CuIS in C2/m, No. 12 by r2SCAN+rVV10 → layer exfoliation energy 15.0 meV/Å^2, energy per atom required to isolate a layer from the bulk 41 meV/atom, monolayer DOS at E_F 0.38 per eV per atom, Φ_monolayer 5.58 eV, layer thickness between outermost atomic planes 6.09 angstrom
Sr2NiIr in R3m by r2SCAN+rVV10 → layer exfoliation energy 42.2 meV/Å^2, energy per atom required to isolate a layer from the bulk 158 meV/atom, monolayer DOS at E_F 0.54 per eV per atom, Φ_monolayer 2.81 eV, M_tot (monolayer) 0.44 μB per formula unit
As2TeSe6 in C2/m by r2SCAN+rVV10 → layer exfoliation energy 23.1 meV/Å^2, energy per atom required to isolate a layer from the bulk 92 meV/atom, monolayer DOS at E_F 0.43 per eV per atom, Φ_monolayer 5.58 eV, layer thickness between outermost atomic planes 3.36 angstrom
S3SeSnZr in Pmn21, No. 31 by r2SCAN+rVV10 → layer exfoliation energy 16.5 meV/Å^2, energy per atom required to isolate a layer from the bulk 66 meV/atom, vacuum level difference between the two sides of the monolayer 0.06 eV
Br8CaHg3 in R-3m, No. 166 by r2SCAN+rVV10 → layer exfoliation energy 12.2 meV/Å^2, energy per atom required to isolate a layer from the bulk 58 meV/atom, ionization potential of the 2D sheet 7.37 eV, E_vac − E_CBM (monolayer) 4.77 eV
ZnMo6Te6 in C2 by r2SCAN+rVV10 → layer exfoliation energy 20.0 meV/Å^2, energy per atom required to isolate a layer from the bulk 62 meV/atom, Φ_monolayer 4.36 eV, layer thickness between outermost atomic planes 6.44 angstrom, layer strain upon isolation from the bulk 0.0 %
AuNbS3 in P21/m, No. 11 by r2SCAN+rVV10 → layer exfoliation energy 25.7 meV/Å^2, energy per atom required to isolate a layer from the bulk 63 meV/atom, exfoliation energy from a more stable stacking 26.0 meV/Å^2
ordered WTe1.5Se0.5 in Pm, No. 6 by r2SCAN+rVV10 → layer exfoliation energy 19.1 meV/Å^2, energy per atom required to isolate a layer from the bulk 68 meV/atom, exfoliation energy from a more stable stacking 20.2 meV/Å^2, monolayer DOS at E_F 0.18 per eV per atom, band overlap energy of an isolated layer 0.12 eV
AlNi5Se2 in I4/mmm, No. 139 by r2SCAN+rVV10 → layer exfoliation energy 26.9 meV/Å^2, energy per atom required to isolate a layer from the bulk 42 meV/atom, monolayer DOS at E_F 0.34 per eV per atom, Φ_monolayer 4.96 eV, layer thickness between outermost atomic planes 6.49 angstrom
AsLaSeZn in R-3m, No. 166 by r2SCAN+rVV10 → layer exfoliation energy 16.2 meV/Å^2, energy per atom required to isolate a layer from the bulk 33 meV/atom, ionization potential of the 2D sheet 6.49 eV, E_vac − E_CBM (monolayer) 5.87 eV, layer thickness between outermost atomic planes 10.22 angstrom
Cl6FeMo in P-31c, No. 163 by r2SCAN+U+rVV10 → layer exfoliation energy 12.5 meV/Å^2, energy per atom required to isolate a layer from the bulk 51 meV/atom, exfoliation energy from a more stable stacking 12.7 meV/Å^2, ionization potential of the 2D sheet 7.46 eV
C5H7N2O3PZn in P21/c, No. 14 by r2SCAN+rVV10 → layer exfoliation energy 16.5 meV/Å^2, energy per atom required to isolate a layer from the bulk 15 meV/atom, ionization potential of the 2D sheet 5.00 eV, E_vac − E_CBM (monolayer) 1.59 eV, layer thickness between outermost atomic planes 11.27 angstrom
CaCl4Mg in P2/m, No. 10 by r2SCAN+rVV10 → layer exfoliation energy 10.1 meV/Å^2, energy per atom required to isolate a layer from the bulk 43 meV/atom, exfoliation energy from a more stable stacking 10.7 meV/Å^2, ionization potential of the 2D sheet 8.62 eV, E_vac − E_CBM (monolayer) 2.38 eV
YCI in C2/m by r2SCAN+rVV10 → layer exfoliation energy 15.3 meV/Å^2, energy per atom required to isolate a layer from the bulk 36 meV/atom, monolayer DOS at E_F 0.34 per eV per atom, Φ_monolayer 4.42 eV, layer thickness between outermost atomic planes 6.95 angstrom
C4H3CuI2N2 in P21/c by r2SCAN+rVV10 → layer exfoliation energy 23.6 meV/Å^2, energy per atom required to isolate a layer from the bulk 53 meV/atom, ionization potential of the 2D sheet 4.95 eV
Sb2Se5Sn2 in P-3m1, No. 164 by r2SCAN+rVV10 → layer exfoliation energy 19.4 meV/Å^2, energy per atom required to isolate a layer from the bulk 32 meV/atom, ionization potential of the 2D sheet 5.21 eV